rhombohedral ScSnSbTe₄ (R3m, rhombohedral), uniaxially strained by +1% along [0001]; rVV10; volume: 33 Å³/atom
monoclinic Pb₄Cd₂S₃Se₃ (C2/m, monoclinic), uniaxially strained by +0.75% along [010]; M06-HF; calculated smallest direct gap: 5.877 eV
orthorhombic Fr₂CuAgTiS₄ (C222, orthorhombic), +2% strain along the [010] axis, no transverse cell relaxation; GGA-PBEsol; calculated smallest direct gap: 1.930 eV
YNiCuSi2 (I-4m2); HSE; volume: 15 Å³/atom